Computed values

| compound | system | method | remark | harmonic free energy of adsorption at 10 Pa (200 °C) [eV] | harmonic free energy of adsorption at 10 Pa (300 °C) [eV] | harmonic free energy of adsorption at 10 Pa (400 °C) [eV] |
|---|---|---|---|---|---|---|
| Hacac adsorbed on Al-terminated Ni2Al3(10-11) | Hacac: acetylacetone (enol) | RPBE//rev-vdW-DF2 | the same calculation in rev-vdW-DF2 missed its lab check on binding energies | 0.04 | 0.35 | 0.66 |
| HfCp2Cl2 adsorbed on Hf/N-terminated HfN(100) | - | rev-vdW-DF2 | this method missed its lab check on binding energies | -0.43 | -0.16 | 0.11 |
| SiHF3 adsorbed on the Rh(100) surface | - | r2SCAN+rVV10//rev-vdW-DF2 | the same calculation in rev-vdW-DF2 missed its lab check on binding energies; some starts fell apart, so it may be short-lived | 0.76 | 0.97 | 1.18 |
| CuI adsorbed on Al/Cu-terminated θ-CuAl2(101) | - | optB88-vdW//rev-vdW-DF2 | the same calculation in rev-vdW-DF2 missed its lab check on binding energies | -2.03 | -1.79 | -1.55 |
| Si2Cl6 on (110)-oriented tetragonal MoSi2 with a mixed Mo/Si terminating layer | - | rev-vdW-DF2 | this method missed its lab check on binding energies | -0.75 | -0.48 | -0.21 |
| atomic F on the mixed Al/Ru-terminated RuAl(110) surface | - | optB88-vdW//rev-vdW-DF2 | the same calculation in rev-vdW-DF2 missed its lab check on binding energies | -3.80 | -3.59 | -3.39 |
| CH3Br on the Si/Ti-terminated C54 TiSi2(131) surface (a < b < c setting) | - | RPBE//rev-vdW-DF2 | the same calculation in rev-vdW-DF2 missed its lab check on binding energies | 0.73 | 0.95 | 1.16 |
| IrCp(CO)2 adsorbed on Ir(100) | - | RPBE//rev-vdW-DF2 | the same calculation in rev-vdW-DF2 missed its lab check on binding energies; an adsorbate's ring lies on the surface, and has nearly left its metal | -1.04 | -0.73 | -0.42 |
| TiCl3 on Si/Ti-terminated Ti5Si3(0001) | - | RPBE//rev-vdW-DF2 | the same calculation in rev-vdW-DF2 missed its lab check on binding energies; the program warned about an electronic state | -1.53 | -1.25 | -0.98 |
| CH3CHNCH3 on the (001) face of Al/Cu-terminated η2-CuAl in the b < c < a setting | - | r2SCAN+rVV10//rev-vdW-DF2 | the same calculation in rev-vdW-DF2 missed its lab check on binding energies | -0.38 | -0.10 | 0.18 |
| adsorbed acetylacetonato complex AlH2(acac) on Co(0001) | acac: acetylacetonate | r2SCAN+rVV10//rev-vdW-DF2 | the same calculation in rev-vdW-DF2 missed its lab check on binding energies; some starts fell apart, so it may be short-lived | -0.56 | -0.25 | 0.06 |
| SiHBr3 adsorbed on Si-terminated ZrSi2(021) (axes c < a < b) | - | r2SCAN+rVV10//rev-vdW-DF2 | the same calculation in rev-vdW-DF2 missed its lab check on binding energies | 0.78 | 1.03 | 1.28 |